First-principles data

When acid hydrolysis of the Sn–O bond in the SnO2 cluster model Sn(OH)3-OSn(OH)3 by aqueous H3O⁺ (microsolvated by 6 additional H2O, c(etchant) = 1 mol/L, bond hydrolysis) is calculated with ωB97M-V/SMD//B3LYP-D4 (remark: this method missed its lab check; the metal has fewer neighbors than in many solids, so may react far more easily than its film; the metal may hold too few waters; ωB97M-V's barriers on metals are below measured ones; forms with a further bridge, which can be much lower, were left out), the Δ‡G at 25 °C (greatest increase from the reactants or any preceding local minimum) is 42.6 kJ mol⁻¹ and the log10(k_Eyring/s⁻¹) per bond at 25 °C with 1 mol/L etchant is 5.3.

We ran r2SCAN-D4/SMD//B3LYP-D4 on the cleavage of the Si-H bond in Si(OH)2F-H by aqueous F⁻ (3 additional explicit H₂O, etchant at 1 mol L⁻¹, alternative pathway (associative) rather than the lowest found) (remark: this method missed its lab check) and found that its Δ‡G at 25 °C (greatest increase from the reactants or any preceding local minimum) is 66.0 kJ mol⁻¹.

When the aqueous cleavage of the Si-O bond of SiH3-OH by H3PO4 (3 further explicit waters, etchant at 1 mol/L, associative path) is calculated with ωB97M-V/C-PCM//B3LYP-D4 (remark: this method missed its lab check), the Δ‡G at 25 °C (greatest increase from the reactants or any preceding local minimum) is 63.7 kJ mol⁻¹ and the log10(k_Eyring/s⁻¹) per bond at 25 °C with 1 mol/L etchant is 1.6.

We ran ωB97M-V/SMD//B3LYP-D4 on the aqueous Si–Ge oxidation reaction between H2O2 and the Si(GeH3)(OH)2–GeH3 molecular cluster model of SiGe (explicit solvation by 3 extra waters, 1 molar etchant, oxidation in more than one elementary step) (remark: this method missed its lab check; ωB97M-V's barriers for Ge and SiGe are far above those from measured etch rates) and found that its Δ‡G at 25 °C (greatest increase from the reactants or any preceding local minimum) is 99.2 kJ mol⁻¹, its log10(k_Eyring/s⁻¹) per bond at 25 °C with 1 mol/L etchant is -4.6 and its log_10 of the per-bond second-order Eyring rate constant (M⁻¹ s⁻¹) at 25 °C in the dilute limit is -4.6.

When Si-Si bond cleavage in SiH(SiH3)(OH)-SiH3 (a cluster model of silicon) by H3PO4 in aqueous solution (plus 3 explicit H2O, etchant conc. 1 M, proceeding directly with no adduct on a path other than the lowest found) is calculated with LC-ωPBE-D3(BJ)/SMD//B3LYP-D4 (remark: this method missed its lab check), the Δ‡G at 25 °C (greatest increase from the reactants or any preceding local minimum) is 123.3 kJ mol⁻¹.

When the aqueous cleavage of the Si-Br bond of SiH3-Br by acid hydrolysis with H3O⁺ (3 further explicit waters, etchant at 1 mol/L, associative path) is calculated with LC-ωPBE-D3(BJ)/SMD//B3LYP-D4 (remark: this method missed its lab check; rough, as its top isn't a saddle; probably too high, as the hydronium must stay beside the bond), the Δ‡G at 25 °C (greatest increase from the reactants or any preceding local minimum) is 55.8 kJ mol⁻¹ and the log10(k_Eyring/s⁻¹) per bond at 25 °C with 1 mol/L etchant is 3.0.

When aqueous-phase Si–H bond breaking induced by OH⁻ in the SiH2(GeH3)–H cluster representing SiGe (3 additional explicit water molecules, 1 M etchant, associative mechanism) is calculated with ωB97M-V/SMD//B3LYP-D4 (remark: this method missed its lab check), the Δ‡G at 25 °C (greatest increase from the reactants or any preceding local minimum) is 67.8 kJ mol⁻¹, the log10(k_Eyring/s⁻¹) per bond at 25 °C with 1 mol/L etchant is 0.9 and the log_10 of the per-bond second-order Eyring rate constant (M⁻¹ s⁻¹) at 25 °C in the dilute limit is 0.9.

When the aqueous cleavage of the Si-O bond of Si(OH)3-OSO2OH (a cluster model of SiO2 in sulfuric acid) by water (helped by H3PO4) (3 further explicit waters, etchant at 1 mol/L, associative path) is calculated with ωB97M-V/SMD//B3LYP-D4 (remark: this method missed its lab check), the Δ‡G at 25 °C (greatest increase from the reactants or any preceding local minimum) is 39.1 kJ mol⁻¹ and the log10(k_Eyring/s⁻¹) per bond at 25 °C with 1 mol/L etchant is 5.9.